compound & symmetry & system & functional & remark & result \\
\hline
tetragonal Hf3TaFe4 & P4/mmm & - & WC & - & density of states within about 0.2 eV of the Fermi energy 0.592 states/eV per atom; spin polarisation near the Fermi level 58.78 %; maximum site-projected spin moment 0.665 Bohr magnetons; magnetocrystalline anisotropy per atom (positive favours an easy axis over an easy plane) 0.000 meV atom⁻¹; magnetocrystalline anisotropy constant K (K > 0 for an easy axis) -0.002 MJ/m³; M_orb for the most magnetic atomic species 0.016 Bohr magnetons \\
orthorhombic Ca3LaSe4 & Cmmm & -1.5% strain applied along the [010] axis & r²SCAN-L & - & density of states within about 0.2 eV of the Fermi energy 0.294 states/eV per atom \\
tetragonal TaPd2In & P4/mmm & - & PBEsol & - & density of states within about 0.2 eV of the Fermi energy 0.760 states/eV per atom; average band velocity magnitude at EF 3.367 10⁵ m/s \\
La6Co2Pt & P-31m & on the lattice of La6Co2Ni & r2SCAN & - & density of states within about 0.2 eV of the Fermi energy 0.950 states/eV per atom; G_VRH 7.59 GPa; Young's modulus (Voigt–Reuss–Hill average) 20.62 GPa; elastic modulus C11 49.04 GPa; elastic modulus C12 20.00 GPa; elastic modulus C13 13.48 GPa \\
MgSc2N & P63/mmc & -1.5% biaxial strain in the (0001) plane & r2SCAN & - & density of states within about 0.2 eV of the Fermi energy 0.945 states/eV per atom; ΔE vs. the undeformed cell 6.150 meV atom⁻¹; mean in-plane normal stress in the tension-positive convention -3.599 GPa \\
PtAuO2 & P2/m & -3% uniaxial strain along [001], other dimensions held & PBEsol & - & density of states within about 0.2 eV of the Fermi energy 0.392 states/eV per atom; ΔE vs. the undeformed cell 7.843 meV atom⁻¹; uniaxial stress (tension positive) -5.611 GPa \\
tetragonal SrPd2SnP & I4mm & (001) biaxial strain, ε = -1.2% & MS2 & - & density of states within about 0.2 eV of the Fermi energy 0.462 states/eV per atom \\
orthorhombic Ba2Pd3SiZn4 & C222 & - & PBEsol & - & density of states within about 0.2 eV of the Fermi energy 0.359 states/eV per atom \\
monoclinic Ti3Al7 & C2/m & (001) biaxial strain, ε = -1.2% & OFR2 & - & density of states within about 0.2 eV of the Fermi energy 0.465 states/eV per atom \\
tetragonal CaIr2Sn7 & I4/mmm & - & HSE06 & - & density of states within about 0.2 eV of the Fermi energy 0.319 states/eV per atom \\
rhombohedral La4PTe3 & R-3m & - & HSE06 & - & density of states within about 0.2 eV of the Fermi energy 0.426 states/eV per atom \\
Sr4RhAg3 & R-3m & - & LAK & - & density of states within about 0.2 eV of the Fermi energy 0.529 states/eV per atom \\
monoclinic Co6Ag & C2/m & - & SOGGA11 & - & density of states within about 0.2 eV of the Fermi energy 1.185 states/eV per atom; spin polarisation near the Fermi level -72.40 %; maximum site-projected spin moment 1.653 Bohr magnetons \\
monoclinic Hf2MnSe4 & C2/m & - & PBEsol & - & density of states within about 0.2 eV of the Fermi energy 0.376 states/eV per atom; spin polarisation near the Fermi level -7.24 %; maximum site-projected spin moment 3.661 Bohr magnetons \\
monoclinic VSnS2Se2 & Pm & (100) biaxial strain, ε = +3% & LDA & - & density of states within about 0.2 eV of the Fermi energy 0.561 states/eV per atom; spin polarisation near the Fermi level 11.56 %; maximum site-projected spin moment 0.483 Bohr magnetons; ΔE vs. the undeformed cell 13.76 meV atom⁻¹; mean in-plane normal stress in the tension-positive convention 3.408 GPa \\
CoSn2 & I4/mcm & +1.6% biaxial strain in the (100) plane & r2SCAN & - & density of states within about 0.2 eV of the Fermi energy 0.484 states/eV per atom; ΔE vs. the undeformed cell 6.934 meV atom⁻¹; mean in-plane normal stress in the tension-positive convention 3.669 GPa \\
tetragonal SrCuMnGe2 & I-4m2 & +2% strain applied along the [001] axis & PBEsol & - & density of states within about 0.2 eV of the Fermi energy 0.540 states/eV per atom; spin polarisation near the Fermi level -4.09 %; maximum site-projected spin moment 3.164 Bohr magnetons; magnetocrystalline anisotropy per atom (positive favours an easy axis over an easy plane) -0.010 meV atom⁻¹; magnetocrystalline anisotropy constant K (K > 0 for an easy axis) -0.086 MJ/m³; M_orb for the most magnetic atomic species 0.013 Bohr magnetons \\
rhombohedral BeCu4S5 & R3m & under biaxial strain of +1% in the (11-20) plane, other dimensions fixed & PBEsol & - & density of states within about 0.2 eV of the Fermi energy 0.641 states/eV per atom; ΔE vs. the undeformed cell 1.959 meV atom⁻¹; mean in-plane normal stress in the tension-positive convention 2.095 GPa \\
LaCoAl6 & P4/mmm & on the lattice of LaCoGa6 & LDA & - & density of states within about 0.2 eV of the Fermi energy 0.411 states/eV per atom \\
TaNi2Al5 & I4/mmm & at 6 GPa & vdW-DF3-opt1 & - & density of states within about 0.2 eV of the Fermi energy 0.279 states/eV per atom \\
orthorhombic MgRuIn & Amm2 & under biaxial strain of -3.6% in the (001) plane, other dimensions fixed & PBEsol & - & density of states within about 0.2 eV of the Fermi energy 0.417 states/eV per atom; ΔE vs. the undeformed cell 43.69 meV atom⁻¹; mean in-plane normal stress in the tension-positive convention -12.59 GPa \\
rhombohedral Sc4RuPd2Zn & R-3m & - & HSE06 & - & density of states within about 0.2 eV of the Fermi energy 0.443 states/eV per atom; G_VRH 50.83 GPa; Young's modulus (Voigt–Reuss–Hill average) 132.3 GPa; elastic modulus C11 179.7 GPa; elastic modulus C12 83.81 GPa; elastic modulus C13 75.73 GPa \\
ZrNb3Mo3Al & R3 & - & HSE06 & doubtful: the average over energy may be far from the value at the Fermi level itself, and can even change the other way & density of states within about 0.2 eV of the Fermi energy 0.301 states/eV per atom \\
tetragonal LaPtPb2Si & I4mm & uniaxially strained by +2.4% along [110], zero transverse strain & OFR2 & - & density of states within about 0.2 eV of the Fermi energy 0.312 states/eV per atom \\